Computed values

Calculations on a freestanding (001)-oriented monoclinic HfO2 (P21/c) thin film with a thickness of 6 cation layers (bare 2×1 supercell of 53 Å² with 2 Sc substituting for Hf and 1 O vacancy, dopants in cation layer 2 from the surface) with r2SCAN+rVV10 (remark: not checked against measurements) yield a site-averaged scandium effective coordination number of 5.35, an average Sc–ligand distance in the first coordination shell of 2.085 Å, a mean Bader charge qB of scandium of 2.08 e, a smallest scandium–scandium spacing of 3.87 Å, a shortest Sc–V_O distance of 2.22 Å and a mean bond-vector change far from the dopant atoms of 0.02 Å.